Cu (Fm-3m), adsorbed atomic F on the (111) surface, unreconstructed, with the A step (close-packed, with a square microfacet), on the vicinal (557) surface with terraces 12.4 Å wide, one F per 7.6 Å of step, with F at the step, in an hcp hollow, bonded to 2 Cu of the terrace and 1 Cu of the step's foot / DFT-PBEsol (remark: not checked against measurements; on a coarse k-mesh; may be a saddle) / relative energy ΔE with respect to the preferred site at the step: 0.54 eV
Ru (ruthenium metal) (No. 194), adsorbed N* on the (0001) facet, unreconstructed, with the B step (close-packed, with a triangular microfacet), on the vicinal (01-19) surface with terraces 10.5 Å wide on average, between A and B steps in turn, one N per 8.1 Å of step, with N at the step, bonded to 1 Ru of the terrace, 1 Ru of the step's edge and 2 Ru of the step's foot / DFT-PBEsol (remark: not checked against measurements; on a coarse k-mesh; may be a saddle) / relative energy ΔE with respect to the preferred site at the step: 0.39 eV